Compound  Space group  Case  Method  Remark  Result
N-doped amorphous In-Zn-O (one N_O, In:Zn = 1:3)  -  fourfold oxygen site, bonds of 1.93, 1.96 and 2.19 Å to Zn and 2.17 Å to In before defect formation  DFT-HSE06  a learned potential made the glass; not checked against measurements, and a related check on crystals missed; one site in one model  (+1/−1) thermodynamic transition level above the valence band edge 1.65 eV
O interstitial in amorphous In-Ga-O (In:Ga = 1:2)  -  at a site where it rests at charge 0 as a peroxide ion, with O bonded to Ga at 1.95 Å, In at 2.31 Å, In at 2.54 Å, and O bonded to In at 2.19 Å, In at 2.22 Å, In at 2.49 Å  DFT-HSE06  a learned potential made the glass; not checked against measurements, and a related check on crystals missed; one site in one model  (0/−2) thermodynamic transition level above the valence band edge 1.48 eV
rhombohedral GaInZnO4  R3m  point defect K_In  r2SCAN with HSE06 band edges + a polaron self-interaction correction  the host's gap may be too narrow  (−1/−2) thermodynamic transition level above the valence band edge 1.20 eV; (−1/−2) thermodynamic transition level below the conduction band edge 1.83 eV
2H-AlN  -  point defect As_N  DFT-HSE06  the host's gap may be too narrow  (+1/0) thermodynamic transition level above the valence band edge 1.25 eV; (+1/0) thermodynamic transition level below the conduction band edge 4.35 eV
monoclinic ZrO2  P21/c  H on O's site, on the 4e site with 3 Zr + 1 O neighbours at a mean 2.21 Å  DFT-HSE06  a charge may not be stable; the host's gap may be too narrow; this method missed its lab check  (+1/0) thermodynamic transition level above the valence band edge 4.91 eV; (+1/0) thermodynamic transition level below the conduction band edge 0.36 eV; (0/−1) thermodynamic transition level above the valence band edge 5.13 eV; (0/−1) thermodynamic transition level below the conduction band edge 0.13 eV
bixbyite In2O3  Ia-3  point defect Cr_In, In site, CN = 6 (O), d_avg = 2.19 Å, M = 2 μB (q = +1), 3 μB (q = 0), metastable at q = 0  DD-r2SCAN  -  (+1/0) thermodynamic transition level above the valence band edge 1.69 eV; (+1/0) thermodynamic transition level below the conduction band edge 1.83 eV
wurtzite GaN  P63mc  Ge on Ga's site next to a vacancy of N, in its lowest form at each charge  DFT-r2SCAN  the pair may not be bound; its two charges lie on unlike sites or axes; not checked against measurements  (+2/+1) thermodynamic transition level above the valence band edge 1.54 eV; pressure coefficient of the (+2/+1) charge transition level with respect to the valence band edge -14 meV/GPa; pressure derivative of the (+2/+1) level depth below the conduction-band minimum 49 meV/GPa
cubic BN  F-43m  point defect Cu_i  G0W0@r2SCAN + r2SCAN relaxation energies  a lower state may be missing; not converged with the cell's size; less sure for a partly filled d or f shell; the host's gap may be too narrow; not checked against measurements  (+1/−1) thermodynamic transition level above the valence band edge 4.45 eV
sinoite (Si2ON2)  -  point defect B_i  r2SCAN with HSE06 band edges  a lower state may be missing; a charge may not be stable; an unsure finite-size correction; the carriers may be the host's own; the host's gap may be too narrow  (−2/−3) thermodynamic transition level above the valence band edge 6.36 eV; (−2/−3) thermodynamic transition level below the conduction band edge 0.25 eV
alpha-Al2O3  R-3c  point defect Sb_Al, μ_tot(q = -1) = 1 μB, μ_tot(q = -2) = 0 μB  DFT-HSE06  -  (−1/−2) thermodynamic transition level above the valence band edge 6.94 eV; (−1/−2) thermodynamic transition level below the conduction band edge 1.18 eV
β-Si3N4  P6_3/m  point defect Mn_i  DFT-HSE06  a lower state may be missing; less sure for a partly filled d or f shell; the host's gap may be too narrow; this method missed its lab check  (+2/+1) thermodynamic transition level above the valence band edge 2.80 eV; (+2/+1) thermodynamic transition level below the conduction band edge 2.97 eV; (+1/0) thermodynamic transition level above the valence band edge 4.61 eV; (+1/0) thermodynamic transition level below the conduction band edge 1.15 eV; (0/−2) thermodynamic transition level above the valence band edge 5.01 eV; (0/−2) thermodynamic transition level below the conduction band edge 0.76 eV
2H-WS2  P6_3/mmc  point defect Ag_W  DD-RSH-CAM  less sure for a partly filled d or f shell  (0/−1) thermodynamic transition level above the valence band edge 0.48 eV; (0/−1) thermodynamic transition level below the conduction band edge 1.14 eV
La on W's site in free-standing monolayer 2H-WSe2  -  -  dielectric-dependent range-separated hybrid r2SCAN  such values missed their lab check  (−1/−2) thermodynamic transition level above the valence band edge 2.05 eV; (−1/−2) thermodynamic transition level below the conduction band edge 0.52 eV; vacuum-referenced (-1/-2) charge transition level -3.71 eV
beta-Ga2O3  -  point defect Cr_Ga, Ga site, CN = 4 (O), d_avg = 1.84 Å, M = 1 μB (q = +2), 2 μB (q = +1), metastable at q = +1  DD-r2SCAN  -  (+2/+1) thermodynamic transition level above the valence band edge 1.34 eV; (+2/+1) thermodynamic transition level below the conduction band edge 4.20 eV
N_S in free-standing monolayer 1T-ZrS2  -  -  rev-vdW-DF2  such values missed their lab check  (+2/+1) thermodynamic transition level above the valence band edge -0.58 eV; (+2/+1) thermodynamic transition level below the conduction band edge 1.72 eV; vacuum-referenced (+2/+1) charge transition level -7.17 eV; (+1/−1) thermodynamic transition level above the valence band edge -0.19 eV; (+1/−1) thermodynamic transition level below the conduction band edge 1.33 eV; vacuum-referenced (+1/-1) charge transition level -6.79 eV
4H-SiC  P6_3mc  N_C–H_i complex, C_k site, net magnetic moment 0 μB when the charge is +2 and 1 μB when it is +1  DD-r2SCAN  it has rearranged away from the named sites; one charge is never the lowest (negative U); the pair isn't bound at some charges  (+2/+1) thermodynamic transition level above the valence band edge 2.05 eV; (+2/+1) thermodynamic transition level below the conduction band edge 1.45 eV
triclinic ZrHfO4  P-1  point defect Ge_Hf, alloy with an ordered atomic arrangement  DD-RSH-CAM  -  (0/−2) thermodynamic transition level above the valence band edge 4.55 eV; (0/−2) thermodynamic transition level below the conduction band edge 1.96 eV
W atom at an interstitial site inside a suspended 2H-WTe2 monolayer  -  -  dielectric-dependent range-separated hybrid r2SCAN  such values missed their lab check  (+1/0) thermodynamic transition level above the valence band edge 0.54 eV; (+1/0) thermodynamic transition level below the conduction band edge 1.37 eV; vacuum-referenced (+1/0) charge transition level -4.67 eV; (0/−1) thermodynamic transition level above the valence band edge 1.59 eV; (0/−1) thermodynamic transition level below the conduction band edge 0.31 eV; vacuum-referenced (0/-1) charge transition level -3.61 eV
P_Sn in free-standing monolayer 1T-SnS2  -  -  r2SCAN+rVV10  such values missed their lab check  (+2/+1) thermodynamic transition level above the valence band edge -0.80 eV; (+2/+1) thermodynamic transition level below the conduction band edge 2.75 eV; vacuum-referenced (+2/+1) charge transition level -7.91 eV; (+1/0) thermodynamic transition level above the valence band edge 1.00 eV; (+1/0) thermodynamic transition level below the conduction band edge 0.95 eV; vacuum-referenced (+1/0) charge transition level -6.11 eV
bixbyite Y2O3  -  point defect Sn_Y, site 8a, first coordination shell 6 × O, average site–O distance 2.28 Å  DD-RSH-CAM  a charge may not be stable; the carriers may be the host's own; the host's gap may be too wide; this method missed its lab check  (−1/−2) thermodynamic transition level above the valence band edge 6.33 eV; (−1/−2) thermodynamic transition level below the conduction band edge 0.75 eV; (−2/−3) thermodynamic transition level above the valence band edge 6.42 eV; (−2/−3) thermodynamic transition level below the conduction band edge 0.66 eV
monoclinic HfO2  P2_1/c  point defect Mo_Hf, μ_tot(q = +1) = 1 μB, μ_tot(q = 0) = 2 μB  DD-r2SCAN  -  (+1/0) thermodynamic transition level above the valence band edge 2.87 eV; (+1/0) thermodynamic transition level below the conduction band edge 3.71 eV
quartz (SiO2)  P3_221  point defect B_i, most stable configuration of each charge state  DFT-r2SCAN  a doubtful state; not checked against measurements  (+3/+1) thermodynamic transition level above the valence band edge 1.75 eV; pressure coefficient of the (+3/+1) charge transition level with respect to the valence band edge 81 meV/GPa; pressure derivative of the (+3/+1) level depth below the conduction-band minimum 12 meV/GPa
N-doped amorphous In-Ga-O (one N_O, In:Ga = 1:1)  -  O site, d(Ga–O) = 1.84, 1.84 Å and d(In–O) = 2.18 Å in the defect-free cell  DFT-HSE06  a learned potential made the glass; not checked against measurements, and a related check on crystals missed; one site in one model; includes a lasting rearrangement of the glass  (+1/−1) thermodynamic transition level above the valence band edge 2.44 eV
Ge-I  -  point defect V_Ge, most stable configuration of each charge state  DFT-HSE06  the spin is unsure  (0/−1) thermodynamic transition level above the valence band edge 0.16 eV; pressure coefficient of the (0/-1) charge transition level with respect to the valence band edge 33 meV/GPa; pressure derivative of the (0/-1) level depth below the conduction-band minimum 18 meV/GPa